Q: What does HSE give for a tetragonal IrPt₄Sc₅(110) slab in P4/mmm (9.3 Å thick film)?
A: The density of electronic states g(E) within roughly 0.2 eV on either side of the Fermi level is 0.349 states/eV per atom.

Task: estimate the r²SCAN result for a (0001) surface slab of Pd₃Rh₂ (approx. thickness: 11 Å, orientation: {111} (parent cubic basis)).
Answer: density of electronic states g(E) within roughly 0.2 eV on either side of the Fermi level 2.276 states/eV per atom

Task: estimate the HSE result for a rhombohedral CuIrSrZn(112̄0) slab in R3m (10.7 Å thick film).
Answer: density of electronic states g(E) within roughly 0.2 eV on either side of the Fermi level 0.310 states/eV per atom

Task: estimate the r²SCAN result for a tetragonal Co₄Ni₅(001) slab in I4/mmm (3.5 Å thick film).
Answer: density of electronic states g(E) within roughly 0.2 eV on either side of the Fermi level 0.963 states/eV per atom, spin polarisation near the Fermi level -73.94 % and largest on-site spin moment 2.107 Bohr magnetons

Q: What does LDA give for the (10-10) surface of V3Mo3Sb2 in R32 (10.1 Å film)?
A: The density of electronic states g(E) within roughly 0.2 eV on either side of the Fermi level is 0.882 states/eV per atom.

Task: estimate the GGA-PBEsol result for a tetragonal Co₂InNb₂(100) slab in P4/mbm (14.0 Å thick film).
Answer: density of electronic states g(E) within roughly 0.2 eV on either side of the Fermi level 0.846 states/eV per atom

Task: estimate the r²SCAN result for a trigonal Au₂NiSb₆(112̄0) slab in P3̄1m (10.2 Å thick film).
Answer: density of electronic states g(E) within roughly 0.2 eV on either side of the Fermi level 0.446 states/eV per atom

Q: What does r²SCAN+D3(BJ) give for a monoclinic Ca₂GeRhSn(010) slab in C2/m (6.6 Å thick film)?
A: The density of electronic states g(E) within roughly 0.2 eV on either side of the Fermi level is 0.579 states/eV per atom.

Q: What does GGA-PBEsol give for a tetragonal NiPtTiZn(100) slab in I4̄m2 (7.6 Å thick film)?
A: The density of electronic states g(E) within roughly 0.2 eV on either side of the Fermi level is 0.799 states/eV per atom.

Task: estimate the r²SCAN result for a hexagonal GeMg₄Rh₂Sn(112̄0) slab in P6̄m2 (8.8 Å thick film).
Answer: density of electronic states g(E) within roughly 0.2 eV on either side of the Fermi level 0.390 states/eV per atom

Task: estimate the GGA-PBEsol result for a cubic SnZr₃(111) slab in Pm3̄m (7.6 Å thick film).
Answer: density of electronic states g(E) within roughly 0.2 eV on either side of the Fermi level 1.417 states/eV per atom

Q: What does HSE give for the (010) surface of BaPdIn in C2/m (7.1 Å film)?
A: The density of electronic states g(E) within roughly 0.2 eV on either side of the Fermi level is 0.400 states/eV per atom.